Compound & Case & Theory & Remark & Intrinsic-atomic-orbital (IAO) charge of Ga (ground state) [e] \\
\hline
Al2O3 on Al0.25Ga0.75N(0001) & Ga atom (bonded to 3 N at 2.02 to 2.04 Å and 1 Al at 2.61 Å; 1.5 Å from the defect's centre; 0.7 Å into the Al0.25Ga0.75N from the interface at the Ga face (0001) of Al0.25Ga0.75N) at an O vacancy (charge 0; 0.8 Å into the amorphous Al2O3 from the interface at the Ga face (0001) of Al0.25Ga0.75N) in a stack & HSE06 & one small model of the interface; the glass has partly ordered & 0.48 \\